Simulation summary

We ran PET-OMat-S (machine-learned potential) on the (10-10) surface of Sc2AlN3 (P-3m1) (10.7 Å film) and found that its surface formation energy is 2.76 J m⁻².
We ran PBE on ordered CoGe$_{0.5}$Si$_{0.5}$(0 0 1) surface (P2$_1$) (9.0 Å film) (remark: doubtful: it includes the strain energy of another functional's geometry) and found that its surface formation energy is 1.78 J m⁻².
We ran PBEsol on GaAlO$_3$(0 1 0) surface (Cc) (5.6 Å film) and found that its surface formation energy is 1.10 J m⁻².
We ran MACE-MPA-0 (machine-learned potential) on rutile chromium dioxide(1 0 0) surface (P4$_2$/mnm) (8.8 Å film) and found that its surface formation energy is 0.87 J m⁻².
When ScZrGa$_2$(1 1 0) surface (Pmmm) (4.8 Å film) is calculated with PBEsol, the surface formation energy is 1.49 J m⁻².
We ran r2SCAN on HgCd$_2$ZnO$_4$(11$\bar{2}$0) surface (P3m1) (5.2 Å film) (remark: doubtful: it includes the strain energy of another functional's geometry) and found that its surface formation energy is 0.68 J m⁻².
When ordered Mg$_{0.5}$Zn$_{0.5}$Se(10$\bar{1}$0) surface (P6$_3$mc) (7.2 Å film) is calculated with LDA, the surface formation energy is 0.57 J m⁻².
When the (010) surface of Nb2AsP (Imm2) (5.1 Å film) is calculated with r2SCAN, the surface formation energy is 2.66 J m⁻².
When a (1 1 1)-oriented surface of cuprite (dicopper oxide) (9.8 Å film) is calculated with LDA (remark: doubtful: it includes the strain energy of another functional's geometry), the surface formation energy is 1.08 J m⁻².
When tetragonal rutile stannic oxide(0 0 1) surface (4.8 Å film) is calculated with WC, the surface formation energy is 2.13 J m⁻².
Measurements on ZrC (Fm-3m) find a mean surface energy of 0.9 J/m². When rock-salt zirconium monocarbide(0 0 1) surface (4.7 Å film) is calculated with PET-OMat-S (machine-learned potential), the surface formation energy is 1.60 J m⁻².
We ran MACE-MPA-0 (machine-learned potential) on RhCo(11$\bar{2}$0) surface (P$\bar{6}$m2) (6.6 Å film) and found that its surface formation energy is 2.32 J m⁻².
When ordered FeSe$_{0.5}$Te$_{0.5}$(1 0 0) surface (Pmmn) (7.8 Å film) is calculated with MACE-MPA-0 (machine-learned potential), the surface formation energy is 0.12 J m⁻².
We ran r2SCAN on a (11$\bar{2}$0)-oriented surface of MgSiN$_2$ (magnesium silicon nitride) (P3m1) (9.3 Å film) (remark: doubtful: it includes the strain energy of another functional's geometry) and found that its surface formation energy is 0.99 J m⁻².
When the (100) surface of HgZn2SeTe2 (Imm2) (4.3 Å film) is calculated with PET-MAD-S 1.6 (machine-learned potential), the surface formation energy is 0.25 J m⁻².
When hexagonal germanium oxide(0001) surface (5.8 Å film) is calculated with PBEsol (remark: doubtful: it includes the strain energy of another functional's geometry), the surface formation energy is 1.67 J m⁻².